## m-HfO₂, substitutional strontium on the hafnium site (Sr_{Hf}), N↑ − N↓ equivalent to 2 μB at q = +2 and 1 μB at q = +1, higher-lying local minimum at q = +1
DD-r2SCAN results
remark: from an extrapolated curve; such values missed their lab check
Franck–Condon relaxation energy in charge state +2 after a vertical transition from charge state +1: 1.26 eV
S (q = +2, from the q = +1 geometry): 35

## alpha-quartz SiO2 in P3221, Fe on Si's site, net spin 4 μB at charge 0 and 5 μB at charge -1, in a metastable form at charge -1
DD-r2SCAN results
remark: such values missed their lab check
Franck–Condon relaxation energy in charge state 0 after a vertical transition from charge state -1: 1.07 eV
S (q = 0, from the q = -1 geometry): 27
effective phonon energy at charge 0, 0/-1 configuration coordinate: 31 meV
Franck–Condon relaxation energy in charge state -1 after a vertical transition from charge state 0: 1.39 eV
S (q = -1, from the q = 0 geometry): 33
effective phonon energy at charge -1, 0/-1 configuration coordinate: 35 meV

## diamond cubic Si in Fd-3m, no. 227, carbon-vacancy complex (V_{Si}–C_{Si}), net magnetization 1 μB (q = +1), 0 μB (q = 0)
r2SCAN meta-GGA results
remark: the spin is unsure; may be a broken-symmetry spin state; such values missed their lab check
Franck–Condon relaxation energy in charge state +1 after a vertical transition from charge state 0: 0.12 eV
S (q = +1, from the q = 0 geometry): 10
effective phonon energy at charge +1, +1/0 configuration coordinate: 12 meV
Franck–Condon relaxation energy in charge state 0 after a vertical transition from charge state +1: 0.16 eV
S (q = 0, from the q = +1 geometry): 12
effective phonon energy at charge 0, +1/0 configuration coordinate: 13 meV

## beta-Si3N4 in P63/m, interstitial C, net spin 0 μB at charge +4 and 1 μB at charge +3
HSE06 hybrid DFT results
remark: an unsure charge correction; such values missed their lab check
Franck–Condon relaxation energy in charge state +4 after a vertical transition from charge state +3: 1.44 eV
S (q = +4, from the q = +3 geometry): 18
effective phonon energy at charge +4, +4/+3 configuration coordinate: 75 meV
Franck–Condon relaxation energy in charge state +3 after a vertical transition from charge state +4: 1.21 eV
S (q = +3, from the q = +4 geometry): 16
effective phonon energy at charge +3, +4/+3 configuration coordinate: 72 meV